Simulation summary

At the r2SCAN molecular dynamics level, the O recoil in Si$_2$N$_2$O (sinoite-type, a > b > c, coordinated by 2 Si, 200-atom cell, T = 0 K, initial velocity along [-0.18 0.26 1], 61° from a bond vector toward a neighbor, aimed to miss the N atom 2.5 Å ahead by 1.3 Å, one run at a recoil energy of 18.8 eV) shows a displacement of the primary knock-on atom from its lattice site at 2.99 fs of 0.45 Å, a displacement of the primary knock-on atom from its lattice site at 3.74 fs of 0.55 Å, a displacement of the primary knock-on atom from its lattice site at 6.02 fs of 0.87 Å, a displacement of the primary knock-on atom from its lattice site at 8.4 fs of 1.19 Å, a displacement of the primary knock-on atom from its lattice site at 12.73 fs of 1.67 Å and a displacement of the primary knock-on atom from its lattice site at 19.43 fs of 2.19 Å. According to r2SCAN molecular dynamics, a recoiling P atom in GaP [F-43m] (bonded to 4 Ga, 144-atom cell at 0 K, kicked about 3° off [-1-1-1], 3° from pointing at a bonded neighbour, on a line that passes 0.1 Å from the Ga atom 2.4 Å ahead, one trajectory after a recoil of 14.3 eV) (remark: the pseudopotentials are a few % off in the closest collision) has a displacement of the primary knock-on atom from its lattice site at 3.6 fs of 0.34 Å, a displacement of the primary knock-on atom from its lattice site at 6.12 fs of 0.56 Å, a displacement of the primary knock-on atom from its lattice site at 9.06 fs of 0.77 Å, a displacement of the primary knock-on atom from its lattice site at 12.87 fs of 0.90 Å, a displacement of the primary knock-on atom from its lattice site at 16.93 fs of 0.84 Å and a displacement of the primary knock-on atom from its lattice site at 26.25 fs of 0.44 Å.